Calculated properties

According to r²SCAN-D4/SMD//B3LYP-D4, the aqueous cleavage of the Si-F bond of SiH2(SiH3)-F (a cluster model of silicon after a halogen's etch) by OH⁻ (3 further explicit waters, etchant at 1 mol/L, associative path) (remark: this method missed its lab check) has a G(reactant complex) − G(separated reactants) at 25 °C of 32.9 kJ/mol, a Gibbs free energy change for forming the intermediate adduct from the separated reactants at 25 °C of -16.3 kJ/mol, a G_rel(TS2) at 25 °C (Si–F bond rupture, isolated reactants = 0) of -12.3 kJ/mol and a free energy of the product complex with respect to the isolated reactants at 25 °C of -33.8 kJ/mol.
According to PBE0-D3(BJ)/SMD//B3LYP-D4, aqueous Si-O scission with OH⁻ as the etching species (SiF3-OSiF3 cluster for SiO2) (microsolvated by 3 extra waters, 1 mol/L etchant, associative route) (remark: this method missed its lab check) has a G(reactant complex) − G(separated reactants) at 25 °C of 50.1 kJ/mol, a Gibbs free energy change for forming the intermediate adduct from the separated reactants at 25 °C of -92.1 kJ/mol, a G_rel(TS2) at 25 °C (Si–O bond rupture, isolated reactants = 0) of -48.4 kJ/mol and a free energy of the product complex with respect to the isolated reactants at 25 °C of -89.7 kJ/mol.